DFT results

[r2SCAN+rVV10] Y2Zr2O7 (C2/m): computed band gap = 4.83 eV
[r2SCAN meta-GGA] barium bismuth oxyborate (No. 12): computed band gap = 3.44 eV
[AM05] Ge3Si4C7 (R3m): computed band gap = 1.71 eV
[r2SCAN meta-GGA] ordered Cd0.25Hg0.5Zn0.25Te0.75S0.25 (No. 8): computed band gap = 0.28 eV
[DFT-LDA] ordered ZnS0.25Se0.5Te0.25 (No. 160): computed band gap = 0.44 eV
[HSE06 hybrid DFT] cobalt monosilicide (No. 62), +1% uniaxial strain along [010]: computed band gap = 0.00 eV
[DFT-LDA] Mg3Pt2Au (No. 123), -1.5% biaxial strain in the (110) plane: computed band gap = 0.00 eV
[PBEsol+DMFT] TiCoGe (No. 194), on the lattice of MnCoGe: computed band gap = 0.00 eV
[HSE06 hybrid DFT] ordered Hg0.8Zn0.2S (No. 119), on the lattice of Cd4ZnS5: computed band gap = 0.84 eV
[HSE06 hybrid DFT] BaAg2GeS4 (No. 23): computed band gap = 1.71 eV; vs lab value: BaAg2GeS4 (tetragonal, I-42m): band gap 2.12 eV
[HSE06 hybrid DFT] Tl2MnSnSe4 (I-42m), on the lattice of Tl2MnSnTe4: computed band gap = 1.55 eV
[DFT (PBEsol)] Fr2NbSeCl5 (No. 107), +3% uniaxial strain along [001]: computed band gap = 1.59 eV
[DD-RSH-CAM] HfTa2WO10 (No. 99), +5.4% shear strain between [110] and [001]: computed band gap = 4.56 eV
[DD-PBE0] silver tetraiodozincate (No. 111): computed band gap = 3.56 eV
[HSE12] Cs2HgGeSe4 (I-42m): computed band gap = 2.94 eV
[HSE06 hybrid DFT] Ba3Ta2O8 (No. 166): computed band gap = 6.06 eV
[BEEF-vdW] NiAu2 (I4/mmm): computed band gap = 0.00 eV
[HSE12s] Y2CrN (No. 166): computed band gap = 0.00 eV
[HSE06 hybrid DFT] Na4ZnAs2 (No. 166): computed band gap = 1.17 eV
[HSE06 hybrid DFT] AlW2Ti (No. 44): computed band gap = 0.00 eV
[DD-r2SCANH] indium niobate (No. 30), +2.4% biaxial strain in the (001) plane: computed band gap = 5.27 eV
[BEEF-vdW] Zr3IrNi2Zn3 (P-62m): computed band gap = 0.00 eV
[r2SCAN meta-GGA] Cu2HgSnSe3Te (Cm), -1.5% biaxial strain in the (010) plane, other dimensions held: computed band gap = 0.00 eV
[HSEsol] CrPdNi4 (No. 216) (remark: not the ground state): computed band gap = 0.00 eV